- amorphous SiO2 with 4.1 OH per nm², H2 adsorbed on a full inhibitor layer of bis(dimethylamino)dimethylsilane (bound by SiMe2(NMe2)2 + H* → SiC4H12N* + C2H7N; 2.1 per nm²), 1.45 nm² cell: r2SCAN+rVV10 (remark: this method missed its lab check on layers' densities and losses; one patch of a glass that a learned potential made; the slab has a lower form) adsorption energy of the intact molecule, negative when bound -0.07 eV
- surface reaction CH2CHCHCH2* + O* ⟶ CH2CHCCH2* + OH* on the Rh(111) slab: harmonic transition-state theory on optB88-vdW//rev-vdW-DF2 (remark: the same calculation in rev-vdW-DF2 missed its lab check on barriers) log10 k_fwd (s⁻¹ per site, unit coverages) at 200 °C -1.0, log10 k_fwd (s⁻¹ per site, unit coverages) at 300 °C 1.5, log10 k_fwd (s⁻¹ per site, unit coverages) at 400 °C 3.2, log10 of the reverse reaction rate per site in s⁻¹ at unit coverages and 300 °C 3.5
- magnesium oxide, point defect N_i, atoms exchanged with reservoirs of the pure elements: HSE06 hybrid DFT (remark: a lower state may be missing; the guest may have taken a host atom's site; not checked against measurements) formation energy at the VBM for charge state -3 23.03 eV
- SiCl2CH3 surface species on a NiSi2(111) slab with silicon termination: optB88-vdW//rev-vdW-DF2 (remark: the same calculation in rev-vdW-DF2 missed its lab check) formation energy relative to CH4(g), SiH4(g), HCl(g) and H2(g) -2.52 eV
- MFM capacitor at V = 0 (film: Pca21 Hf0.5Zr0.5O2 (001), both electrodes: W (110)), 8 cation planes thick, ordered alloy, bcc W strained to fit the film, abrupt single-domain model, polarization counted from cubic fluorite, with Nb in place of all the outermost cations and 1/2 O added for each outermost cation at its top interface, at the bottom electrode: PBEsol with a finer k-mesh on r2SCAN+rVV10 geometries (remark: the same calculation in r2SCAN+rVV10 missed its lab check; includes any change in the interface's bonding) electron barrier change ΔΦ_n upon polarization switching (away from the electrode minus toward it) -0.32 eV
- gas-phase dissociative electron attachment e⁻ + GeMeBr3 → GeMeBr2 + Br⁻: B2GP-PLYP-D3(BJ)//ωB97X-D3(BJ) (remark: not checked against measurements) thermochemical threshold at 0 K 0.12 eV
- Al replacing Co at the coincidence heterointerface of CoAl(110) and the Si-terminated (111) face of 3C-SiC, 0.90 nm² per antisite atom, 8:11 surface unit cells, rotation angle 12.4°, misfit strains of 3.1% and -3.3% taken up by SiC: r2SCAN meta-GGA (remark: this method missed its lab check; an idealized interface, with no sites tried inside the SiC; the host has moments that may be an artifact; may not be fully relaxed; the interface was relaxed in a higher electronic state) Rice–Wang ΔW_sep per antisite atom, antisite on the CoAl fracture surface (negative = embrittling) -0.79 eV, change in the work of separation per unit area, antisite atom on the CoAl fracture surface -0.14 J m⁻²
- SiH3OC(CF3)(CHC(CF3)(O)) adsorbed on Ir(111): r2SCAN+rVV10//rev-vdW-DF2 (remark: the same calculation in rev-vdW-DF2 missed its lab check; some starts fell apart, so it may be short-lived) adsorption energy E_ads (negative = bound) -0.34 eV, formation energy referenced to gas-phase H2O, CH4, SiH4, HF and H2 9.96 eV